| Compound | Symmetry | Method | Result |
|---|---|---|---|
| K2SbF6 | P42/mnm | DFT (r2SCAN) | Sb–F nearest-neighbor distance 2.04 Å; K–F nearest-neighbor distance 2.59 Å |
| intermetallic CaLaCuGa | #216 | DFT (r2SCAN) | Ga 4s PDOS per atom integrated over occupied states 1.4; occupied Ga 4s band centre relative to E_F -5.85 eV; Ga 4p PDOS per atom integrated over occupied states 2.6; occupied Ga 4p band centre relative to E_F -1.22 eV |